Computed values

reaction Ru(cymene)(chd)* → Ru(cyclo[C(CH(CH3)2)CHCHC(CH2)CHCH])(chd)* + H* on Ru(0001), chd: 1,3-cyclohexadiene, cymene: p-cymene by r²SCAN+rVV10//rev-vdW-DF2 (remark: the same calculation in rev-vdW-DF2 missed its lab check) -> forward barrier Ea,fwd, referenced to the adsorbed reactant 0.37 eV, transition-state energy relative to the gas-phase reactant -1.97 eV
silicon-I, Fe at an interstitial site complexed with a substitutional Zn atom (Fe_i–Zn_Si), charge -1, spin 3/2, about C3v symmetry, nucleus: Si with 4 Si at 2.34 to 2.36 Å, 4.8 Å from the atom with the most spin, mean of 3 alike by HSE06 hybrid DFT (remark: the isotropic part lacks core polarization) -> ²⁹Si HFC Axx (principal value of smallest magnitude) 2.11 MHz, intermediate-magnitude principal value of the ²⁹Si hyperfine tensor 3.22 MHz, largest-magnitude principal value of the ²⁹Si hyperfine tensor 3.33 MHz
OH-terminated amorphous SiO2 (4.1 OH nm⁻²), O atom (in a molecule with no bond to the surface; bonded to C; accepting 2 H bonds from O) of intact adsorbed HCOOH, 0.69 nm⁻² coverage by r²SCAN+rVV10 (remark: one small patch, and a learned potential made the glass; the surface is metastable, as it has a lower form) -> O–C bond length 1.22 Å, shortest H-bond length H···A (accepted from O) 1.72 Å, Δz above the uppermost heavy atom of the adsorbate-free surface -0.2 Å
the aqueous equilibrium [Ru(H2O)6]³⁺ + CH4N2O ⇌ [Ru(CH4N2O)(H2O)5]³⁺ + H2O, ligand, in any protonation state: urea by r²SCAN-D4/SMD//B3LYP-D4 with no outer waters (remark: the same calculation in ωB97M-V/SMD missed its lab check; the method's mean absolute error on like measurements is 8.8 log units) -> log₁₀ K_bind (25 °C) 4.6
gas-phase dissociative electron attachment e⁻ + WCl5(PMe3) → WCl4(PMe3)⁻ + Cl by ωB97M-V//ωB97X-D3(BJ) (remark: not checked against measurements; far from the other functionals) -> Eth (thermochemical, 0 K) 0.38 eV
the gas-phase ion-pair formation e⁻ + HfBr4 → HfBr3⁺ + Br⁻ + e⁻ by B2GP-PLYP-D3(BJ)//ωB97X-D3(BJ) (remark: not checked against measurements) -> Eth (thermochemical, 0 K) 8.90 eV
the gas-phase dissociation YH(NHMe)2 → Y(NHMe)2 + H by CCSD(T)//ωB97X-D3(BJ) (remark: not checked against measurements) -> BDE at 0 K 3.01 eV
formation of the PCl⁺/Cl⁻ ion pair in electron collisions with free PCl2 molecules by ωB97M-V//ωB97X-D3(BJ) (remark: not checked against measurements) -> Eth (thermochemical, 0 K) 8.85 eV
a-InGaZnO (In:Ga:Zn = 1:3:6), metal with a share of the trapped electrons at an O vacancy holding one H (charge -1; with two electrons trapped on metals) by LAK on r²SCAN geometries (remark: such values missed their lab check; a learned potential made the glass; most sites may ionize in a larger cell; some sites include a lasting rearrangement of the glass; most sites are probably less stable than at charge +1) -> ⁶⁷Zn nuclear quadrupole coupling constant C_Q (mean absolute value, 9 sites with Zn in that position) 29.3 MHz, lower end of the range of ⁶⁷Zn C_Q magnitudes across 9 sites occupied by zinc 8.7 MHz, upper end of the range of ⁶⁷Zn C_Q magnitudes across 9 sites occupied by zinc 50.5 MHz, site-to-site variation in the absolute ⁶⁷Zn quadrupole coupling constant C_Q (1σ, 9 zinc sites) 14.7 MHz
aqueous-phase reaction [Zn(H2O)6]²⁺ + C3H10N2 → [Zn(C3H10N2)(H2O)4]²⁺ + 2 H2O, ligand, in any protonation state: 1,3-diaminopropane by ωB97M-V/SMD//B3LYP-D4 with 12 explicit outer waters (remark: this method missed its lab check; the method's mean absolute error on like measurements is 1.8 log units) -> log₁₀ K_bind (25 °C) 8.7, standard-state reaction Gibbs free energy (25 °C) -49.6 kJ/mol
substitutional F at the O site in a-InGaZnO with In:Ga:Zn = 5:1:6, O site, d(O–Zn) = 2.02, 2.03 Å and d(O–In) = 2.17, 2.19 Å in the pristine structure by r2SCAN meta-GGA (remark: a learned potential made the glass; not checked against measurements; one site in one model; in a larger cell the conduction band may take its electrons) -> (+/−) thermodynamic transition level below the conduction band edge -0.85 eV
SiO2 on the polar faces of 4H-SiC, O atom (bonded to 2 Si at 1.62 to 1.63 Å with an angle of 147°; 3.2 Å from the defect's centre; 3.8 Å into the amorphous SiO2 from the interface at the Si face (0001) of 4H-SiC) at a Si dangling bond (backed by three O) (charge 0; spin moment 1 μB; 4.6 Å into the amorphous SiO2 from the interface at the Si face (0001) of 4H-SiC) in a stack by r²SCAN ΔSCF on HSE06 geometries (remark: atoms' shifts narrowly missed their lab check; one small model of the interface; the mean of any spin-split line) -> O 1s core-level shift relative to the same atom in the defect-free structure -0.01 eV
amorphous Al2O3 surface with an OH density of 7.2 nm⁻², MoO2Br2 adsorbed on a full inhibitor layer of acetylacetone (enol) (bound by Hacac + OH* → C5H7O2* + H2O; 3.6 per nm²), less one molecule per cell,, in-plane cell area 1.11 nm², pressure of the gas 10 Pa by transition-state theory on ωB97M-V//r²SCAN+rVV10 (remark: not checked against measurements; one patch of a glass that a learned potential made; the slab has a lower form; with estimated vibrations) -> log10 of the equilibrium fractional coverage of the molecular (non-dissociated) precursor state at 400 °C, ignoring its reactions -4.8
a-ZrO2/a-Al2O3 stack, Al atom (bonded to 3 O at 1.82 to 1.98 Å and 1 Al at 2.77 Å; 1.4 Å from the defect's centre; 2.9 Å into the amorphous Al2O3 from the interface) at an O vacancy (charge 0; 3.1 Å into the amorphous Al2O3 from the interface) in a stack by PBEsol ΔSCF on HSE06 geometries (remark: atoms' shifts narrowly missed their lab check; one small model of the interface; includes a wider rearrangement of the stack; the frozen core made Al's shifts 12% off in test molecules) -> Al 2p core-level shift relative to the same atom in the defect-free structure -0.73 eV, initial-state Al 2p binding energy shift relative to the same atom in the defect-free structure -0.21 eV, Al 2p ΔBE, final-state part (with defect minus without, same atom) -0.52 eV
gaseous InS, name: indium monosulfide by ωB97X-D3(BJ) -> vibrational zero-point energy 0.023 eV, harmonic vibrational frequency 379 1/cm
Re in the Σ5 (001) twist grain boundary of BCC Mo, 1 solute atom per 0.99 nm² by r2SCAN meta-GGA (remark: only its sign was checked against measurements) -> Rice-Wang strengthening energy per solute atom (positive = strengthening, negative = embrittling), solute left at its as-cleaved site 0.40 eV, ΔW_sep per unit area, no solute redistribution after cleavage 0.06 J/m^2
hydrogen-passivated Si0.5Ge0.5(100)-(2×1) surface with a single H on every dimer atom, reaction Si-H* + aniline → Si-NHPh* + H2, in-plane cell area 1.22 nm², pressure of the gas 10 Pa by transition-state theory on HSE06-D3(BJ)//r²SCAN+rVV10 (remark: r2SCAN+rVV10 missed its lab check on sticking probabilities; one random arrangement of the alloy) -> log10(net TOF / s⁻¹) at 150 °C, without competing reactions -13.3, log10(net TOF / s⁻¹) at 250 °C, without competing reactions -10.8, log10(net TOF / s⁻¹) at 350 °C, without competing reactions -9.1, log10(net TOF / s⁻¹) at 450 °C, without competing reactions -7.9
interstitial H in amorphous InGaZnO4 (cooled at 3 K/ps), charge -1, with H bonded to In at 1.78 Å, Ga at 1.88 Å, and 2.27 Å from the nearest O by r2SCAN meta-GGA (remark: a learned potential made the glass; this method's wavenumbers just missed their lab check) -> harmonic ν_max of H 1750 1/cm, Bader charge on H -0.47 e
IrO(CH2CHCHCH2)(a) → Ir(CH2CHCHCH2)(a) + O(a) on the Ir(111) facet by rev-vdW-DF2 -> r(Ir···O) of the scissile bond in the transition structure 2.42 Å, absolute value of the transition-state imaginary frequency, frozen slab 171 1/cm, transition-state net Bader charge of the adsorbate -0.57 e, ZPE correction to Ea,fwd -0.02 eV
Ta(N(CH3)2)5 adsorbed on the Si-terminated TaSi2(10-12) surface by rev-vdW-DF2 -> r_max(Ta–N), adsorbate-internal bonds 2.07 Å, r_max(C–N), adsorbate-internal bonds 1.46 Å
one Ag atom on free-standing single-layer 1H-MoS2 with a lone substitutional Nb on one Mo position, at the energy maximum along the penetration reaction coordinate by r²SCAN+rVV10 -> distance from the sheet's mid-plane 0.00 Å, Bader charge on the Ag atom 0.14 e, Hirshfeld spin moment of Ag 0.00 μB, total magnetisation 0 μB, distance of closest approach between Ag and S atoms 2.36 Å, distance of closest approach between Ag and Mo atoms 2.44 Å
gaseous TiF3(NMe2)⁻, doublet, anion of: (dimethylamido)trifluorotitanium by ωB97X-D3(BJ) -> vibrational zero-point energy 2.344 eV
electron-impact dissociative attachment of AlOBr gas forming AlO and Br⁻ by r²SCAN-D4//ωB97X-D3(BJ) (remark: not checked against measurements) -> Eth (thermochemical, 0 K) 0.38 eV
hexagonal hafnium diboride [P6/mmm], Ru substitutional on B (Ru_B) by r2SCAN meta-GGA -> Bader charge on Ru -1.36 e, μ(Ru) 0.0 μB, relaxation volume ΔV_rel 17.1 Å³, shortest ruthenium-boron distance 2.00 Å, shortest ruthenium-hafnium distance 2.59 Å
a-Si3N4 surface at coverages of 4.3 nm⁻² for F and 4.3 nm⁻² for NH, reaction Ru(tmm)(CO)3 → RuC7H6O3* (in which the surface's Si-N bond parts; Ru(tmm)(CO)3 = tricarbonyl(trimethylenemethane)ruthenium), in-plane cell area 1.16 nm², pressure of the gas 10 Pa by transition-state theory on HSE06-D3(BJ)//r²SCAN+rVV10 (remark: r2SCAN+rVV10 missed its lab check on sticking probabilities; its edge-sharing tetrahedra may be unusually reactive; one patch of a glass that a learned potential made; the product can fall back, so it assumes a further step that takes 1 s; the slab has a lower form; with estimated vibrations) -> log10(net TOF / s⁻¹) at 150 °C, without competing reactions -16.6, log10(net TOF / s⁻¹) at 250 °C, without competing reactions -13.6, log10(net TOF / s⁻¹) at 350 °C, without competing reactions -12.2, log10(net TOF / s⁻¹) at 450 °C, without competing reactions -12.2
splitting of surface-bound AlH(CH3)2 into surface-bound Al(CH3)2 and H on the Al/Ni-terminated (110) face of NiAl already carrying 8.5 CO adsorbates per square nanometer, A = 0.94 nm² by harmonic transition-state theory on rev-vdW-DF2 (remark: this method missed its lab check on clean surfaces' barriers; the products may have a lower form, or attract) -> 300 °C reverse rate constant per site at unit coverages, log10(k/s⁻¹) 7.8
gas-phase ligand exchange CoCp2 + AlCl3 → CoCpCl + AlCpCl2 by ωB97M-V//ωB97X-D3(BJ) (remark: not checked against measurements; spin-contaminated) -> transition-state enthalpy at 298 K (relative to the separated reactants, doublet path, step 1 of 2) -3.7 kJ/mol
amorphous Ga-Zn oxide (Ga:Zn = 1:5), O atom (bonded to 1 Ga and 2 Zn; 3.83 Å from the defect) at an O vacancy (charge 0; the missing O was bonded to 4 Zn; nearest metals Zn at 1.6 Å, Zn at 1.7 Å, Zn at 1.7 Å, Zn at 1.9 Å and Zn at 3.7 Å) by LAK on r²SCAN geometries (remark: such values missed their lab check; a learned potential made the glass) -> C_Q(¹⁷O) -4.02 MHz
HiPr-amd adsorbed on Ni-terminated δ-Ni2Si(100) (axes b < a < c), HiPr-amd: N,N'-diisopropylacetamidine by rev-vdW-DF2 -> ΔE_ZPE,ads 0.06 eV, Bader charge on the adsorbate (net) 0.07 e, work function shift on adsorption at 1 adsorbate per 1.57 nm² -1.19 eV, highest unscaled harmonic adsorbate frequency ω_max 3150 1/cm
a shorted capacitor of wurtzite Ga0.67Sc0.33N (0001) between Ti-ended TiN(111) electrodes, 8 cation planes thick, ordered alloy with zigzag chains of the rarer cation, rock-salt TiN strained to fit the film, single domain by PBEsol on r²SCAN+rVV10 geometries (remark: the same calculation in HSE06 missed its lab check; an interface reacted) -> Schottky barrier for electrons ΦBn (P away from the contact) 1.13 eV, Schottky barrier for electrons ΦBn (P toward the contact) 0.45 eV, hole barrier Φh at the interface with negative bound polarization charge 1.87 eV, depth of the valence-band maximum below the electrode Fermi level (P toward the interface) 2.55 eV
α-AlF3 (01-12) surface with one additional AlF3 unit on it, reaction AlBr* + F* + SiBr4(g) → AlBr2* + SiFBr3(g) at the added Al atom (originally bonded to 5 F), cell area 1.92 nm² by r²SCAN+rVV10 (remark: not checked against measurements; a state may be metastable) -> ligand uptake energy (negative = exothermic) -0.06 eV
monoclinic CuAl [C2/m], (201) slab, outer planes as cut: Cu2/Cu/AlCu/Al at depths of 0.0/0.1/0.7/0.8 Å, axes: 12.1 × 4.1 × 6.9 Å by r²SCAN+rVV10//rev-vdW-DF2 (remark: not checked against measurements) -> surface energy per unit area (at mid-range chemical potentials) 2.3 J/m^2